Simulation summary

Q: What does r²SCAN give for Nb12PtZn3 in Pmmm?
A: The formation energy per atom is -0.15 eV per atom.

Task: estimate the r²SCAN result for Pd6HfCa in #123.
Answer: formation energy per atom -0.73 eV per atom

Q: What does r²SCAN give for AgRu2Y3 in #123?
A: The formation energy per atom is -0.38 eV per atom.

Task: estimate the r²SCAN result for Zn3AuNi in #11.
Answer: formation energy per atom -0.17 eV per atom

Q: What does r²SCAN give for ZnPtPd14 in #123?
A: The formation energy per atom is -0.10 eV per atom.

Task: estimate the r²SCAN+U result for Li2VF5·H2O in #2.
Answer: formation energy per atom -2.61 eV per atom

Q: What does r²SCAN give for Al2CoNb in #123?
A: The formation energy per atom is -0.46 eV per atom.

Q: What does r²SCAN+U+rVV10 give for Fe2Cs3Br9 in #194?
A: The formation energy per atom is -1.34 eV per atom.